- YScAlN3 [P3m1], neutral Y vacancy (site 2 of 2), 48-atom cell: r2SCAN calculated maximum gap around the Fermi energy 0.843 eV, calculated E$_{gap}$ (HOMO-LUMO) 0.000 eV